Computed values

PBEsol ΔSCF on r²SCAN+rVV10 geometries run on (101)-oriented α-cristobalite SiO2 with a single-silanol surface concentration of 4.9 × 10¹⁴ cm⁻², C atom (in C8H20MoN3; bonded to N and 3 C; one of 2 alike) of the adsorbed product of the step O-Mo(NtBu)2(NMe2)* + NH3 → O-Mo(NtBu)2(NH2)* + HNMe2 (earlier: Mo(NtBu)2(NMe2)2 binds at O-H and loses NMe2 as HNMe2), coverage = 0.61/nm2 (remark: its lab check passed, but had no case like this; the product may have lower forms) finished: C 1s binding energy (referenced to the vacuum level of the adsorbate-free surface, calibrated to one measured line) = 291.55 eV
PBEsol ΔSCF on r²SCAN+rVV10 geometries run on bare α-Al2O3 (0001) substrate, C atom (bonded to 3 H and Si; one of 6 alike) of intact adsorbed SiMe3(NHSiMe3), coverage = 0.73/nm2 (remark: its lab check passed, but had no case like this) finished: C 1s binding energy (referenced to the vacuum level of the adsorbate-free surface, calibrated to one measured line) = 289.29 eV